Computed values

- film of largely disordered MoPb on a-Al2O3, with 2 interfacial O atoms per nm²: r2SCAN with HSE06 band edges (remark: a learned potential made the glass; doubtful) Schottky barrier to the valence band 4.058 eV